orthorhombic Si2N2O(010) grown on body-centered cubic Nb(100) was studied in r²SCAN+rVV10 (remark: an idealized interface; this method failed its lab check), where its inverse interface capacitance with both electronic and lattice screening equals -1.2 m²/F and its relaxed-ion interfacial contribution to the equivalent oxide thickness equals -0.4 angstrom.

Within r²SCAN with HSE06 band edges, K on Ge(110) is found to have an n-type Schottky barrier of 0.65 eV and a p-type Schottky barrier of 0.00 eV.

Fd-3m YPt2(111) on Pnma SrV2O6(001) was studied in r²SCAN+rVV10 with HSE06 band edges (remark: this method failed a lab check: a barrier's change between two metals on one substrate), where its n-type Schottky barrier equals 0.53 eV and its p-type Schottky barrier equals 3.68 eV.

Within r²SCAN+rVV10, V-terminated SrVO3(001) with a Cu(111) overlayer is found to have a work of separation of 1.31 J m⁻², a work of adhesion (capped at twice the metal surface energy) of 1.31 J m⁻², a wetting angle θ of 107 degrees and an interfacial distance of 2.16 angstrom.